DFT results

scandium oxide (0001) surface (space group R-3c), film thickness 7.2 Å; r2SCAN meta-GGA; IP: 8.72 eV
K2Pb2Si2O7 (10-10) surface (space group P-3), film thickness 14.9 Å; HSE06+D3(BJ); IP: 5.54 eV
BiSbSeTe2 (space group R3m), sheet, number of layers: 3; optB86b-vdW (remark: doubtful); IP: 4.92 eV
GaAl2PAs2 (010) surface (space group Imm2), film thickness 18.0 Å; HSE06@PBE; IP: 5.67 eV
CdZnSe2 (11-20) surface (space group P3m1), film thickness 6.2 Å; r2SCAN meta-GGA; IP: 6.09 eV
MgO (space group F-43m), (110) surface, 11.4 Å film; HSE06+D3(BJ); IP: 6.63 eV [measured: MgO (Fm-3m): ionisation energy = 6.7 eV (MIES)]
As4P3I3 (space group Cm), sheet, 2 layers; PBE+D4 (remark: doubtful); IP: 5.23 eV
Sc2InGaO6 (space group P-3m1), (10-10) surface, 11.7 Å film; rSCAN; IP: 5.67 eV
Bi3SbTe6 (space group Pm), sheet, number of layers: 3; HSE06@PBE (remark: doubtful); IP: 4.95 eV
CdZn2S3 (space group I-4m2), (100) surface, 3.9 Å film; PBE+rVV10L; IP: 5.97 eV
SnGeS4 (space group P2/m), sheet, 1 layer thick; r2SCAN+D3(BJ); IP: 6.80 eV
Sc3AlN4 (010) surface (space group C2/m), film thickness 6.2 Å; HSE03; IP: 3.92 eV
CsKPtCl3Br3 (space group R3m), (11-20) surface, 3.7 Å film; HSEsol; IP: 7.42 eV
PbSb2O6-type calcium metaantimonate (11-20) surface (space group P-31m), film thickness 8.0 Å; r2SCAN meta-GGA; IP: 7.45 eV
Na2BrCl (110) surface (space group P4/mmm), film thickness 8.7 Å; PBE+D3(BJ); IP: 6.53 eV
magnesium sulfide, (001) film, thickness ≈ 10 Å, Sr substituted for the outermost Mg; DFT (PBEsol) (remark: doubtful); IP: 4.55 eV